{"formula": "K2BC3N3", "sg": "Fdd2, #43", "xc": "r2SCAN+rVV10", "density [g/cm³]": 1.78, "energy above competing phases [meV/atom]": 362, "cohesive energy [eV/atom]": 5.38, "measured": "K2BC3N3 (orthorhombic): density = 1.749 g/cm³ (150 K, calculated from X-ray cell)"}
{"formula": "KCuPtS3", "sg": "Cmcm, #63", "xc": "DFT (r2SCAN)", "density [g/cm³]": 5.31, "energy above competing phases [meV/atom]": 103, "cohesive energy [eV/atom]": 3.82, "states at Fermi level [per eV per atom]": 0.34}
{"formula": "NaGaSeS", "sg": "Ima2", "xc": "r2SCAN+rVV10", "density [g/cm³]": 3.99, "energy above competing phases [meV/atom]": 24, "cohesive energy [eV/atom]": 3.53}
{"formula": "VNICl3", "sg": "P-1, #2", "xc": "r2SCAN+D4", "density [g/cm³]": 3.14, "energy above competing phases [meV/atom]": 280}
{"formula": "Ca2PtBi", "sg": "P4/mmm, #123", "xc": "DFT-PBE", "density [g/cm³]": 7.78, "energy above competing phases [meV/atom]": 191, "cohesive energy [eV/atom]": 3.67, "states at Fermi level [per eV per atom]": 0.39}
{"formula": "Ca2GaSiI", "sg": "R3m, #160", "xc": "r2SCAN+rVV10", "density [g/cm³]": 3.90, "cohesive energy [eV/atom]": 3.70, "states at Fermi level [per eV per atom]": 0.048}
{"formula": "K2ZrSb2O6", "sg": "R-3m, #166", "xc": "DFT (r2SCAN)", "density [g/cm³]": 4.32, "cohesive energy [eV/atom]": 4.81}
{"formula": "hexagonal antiperovskite Ba3SbN", "sg": "P6_3/mmc, #194", "xc": "r2SCAN+rVV10", "density [g/cm³]": 5.59, "energy above competing phases [meV/atom]": -148, "cohesive energy [eV/atom]": 3.99}
{"formula": "Ca3Sc(BO3)3", "sg": "Ama2, #40", "xc": "DFT (r2SCAN)", "density [g/cm³]": 3.07, "cohesive energy [eV/atom]": 6.51}
{"formula": "Li2CrF5", "sg": "C2/m, #12", "xc": "r2SCAN+U", "density [g/cm³]": 3.02, "energy above competing phases [meV/atom]": 67}
{"formula": "GaSeCl", "sg": "P2_1/m, #11", "xc": "r2SCAN+D4", "density [g/cm³]": 3.89, "energy above competing phases [meV/atom]": 33, "measured": "GaSeCl (phase not stated): density = 3.54 g/cm³"}
{"formula": "K2NaInP2", "sg": "Ibam, #72", "xc": "r2SCAN+rVV10", "density [g/cm³]": 2.86, "energy above competing phases [meV/atom]": -54, "cohesive energy [eV/atom]": 2.70, "measured": "K2NaInP2 (phase not stated): density = 2.813 g/cm³ (orthorhombic, X-ray density)"}
{"formula": "Zn3NbN4", "sg": "P-43m, #215", "xc": "DFT (r2SCAN)", "density [g/cm³]": 5.80, "energy above competing phases [meV/atom]": 149, "cohesive energy [eV/atom]": 4.08, "states at Fermi level [per eV per atom]": 0.57}
{"formula": "Y2In", "sg": "P63/mmc", "xc": "DFT (r2SCAN)", "density [g/cm³]": 5.70, "energy above competing phases [meV/atom]": -2, "cohesive energy [eV/atom]": 4.04, "states at Fermi level [per eV per atom]": 0.82}
{"formula": "TiTaN3", "sg": "R3c", "xc": "DFT (r2SCAN)", "density [g/cm³]": 8.17, "cohesive energy [eV/atom]": 6.74}
{"formula": "K2TaSbO6", "sg": "Fm-3m, #225", "xc": "DFT (r2SCAN)", "density [g/cm³]": 6.31, "energy above competing phases [meV/atom]": 13, "cohesive energy [eV/atom]": 5.27}